DFT results

| Formula | Symmetry | Method | CBM effective mass [m₀] |
|---|---|---|---|
| C$_{38}$H$_{52}$N$_{2}$Se$_{2}$ | P-1, No. 2 | r²SCAN+D4 | 1.86 |
| C$_{6}$H$_{6}$Te$_{6}$ | P2$_{1}$/c, No. 14 | PBEsol+D3 | 1.95 |